| Compound | Space group | Functional | Enthalpy of formation [eV per atom] |
|---|---|---|---|
| AgS2O7 | C2/c | r2SCAN | -1.07 |
| Ti₅TaPd₈ | Pmmm | r2SCAN | -0.55 |
| Zn₂Al₄Cr₃Te₁₂ | C2/m | r²SCAN+rVV10 | -0.51 |
| MgSc6In7Te14 | R-3 | r²SCAN+rVV10 | -0.94 |